First-principles data

crystal & space group & system & method & remark & result & experiment \\
\hline
SnGeSi$_6$ & I-4 & (100) biaxial strain, ε = +2.4% & r2SCAN-L & - & hole conductivity effective mass (directional harmonic mean) 0.175 m_0 & - \\
In$_2$Al$_6$P$_5$As$_3$ & P3m1 & - & PET-OMAD-S (machine-learned potential) & - & lowest optical phonon frequency at Γ (imaginary shown as negative) 29.83 cm-1 & - \\
MnPdPtO$_6$ & P-31c & - & revPBE0 & doubtful: it includes the strain energy of another functional's geometry & energy relative to the ordered P312 structure 0.316 meV atom⁻¹ & - \\
La$_3$YIn$_4$ & P4/mmm & uniaxial [100] strain of +3% & MACE-MPA-0 (machine-learned potential) & - & strain-induced change in total energy 1.118 meV atom⁻¹; σ (uniaxial, tension positive) 0.344 GPa & - \\
Co$_2$PtPdSi$_2$ & P-4m2 & - & PET-OMat-S (machine-learned potential) & - & lowest optical phonon frequency at Γ (imaginary shown as negative) 106.0 cm-1 & - \\
Sc$_2$Ir$_3$PdSi$_4$ & P-4m2 & - & PBEsol & - & mean atomic volume 15.7 A^3/atom & - \\
PBr$_5$ & P4/nmm & - & PET-MAD-S 1.6 (machine-learned potential) & doubtful: it includes the strain energy of another functional's geometry & ΔH$_f$ -0.37 eV atom⁻¹ & PBr5 (Pbcm): formation enthalpy -269.9 kJ/mol (298.15 K) \\
In$_9$Mn$_3$Y & #12 & - & HSE06 & - & computed bandgap energy 0.00 eV & - \\
BaSrGa$_2$Cl$_{10}$ & Imm2 & - & r2SCAN & - & mean atomic volume 26.1 A^3/atom & - \\
Pb6SSeTe4 & Cm & -3% biaxial strain in the (100) plane & PBEsol & - & mean atomic volume 29.5 A^3/atom & - \\
inverse perovskite Sc$_3$InN & - & uniaxial [001] strain of +0.5% & r2SCAN & - & crystallographic density D$_x$ 4.910 g/cm³; average nearest-neighbor distance 2.417 angstrom; shortest Sc–neighbor distance in the first coordination shell 2.230 angstrom; longest Sc–X distance (X = first-shell neighbor) 2.243 angstrom; mean ε$_{trans}$ -0.096 % & - \\
AuGa & P2$_1$/m & - & HSE06 & - & DOS near E$_F$ (about ±0.2 eV) 0.248 states/eV per atom & - \\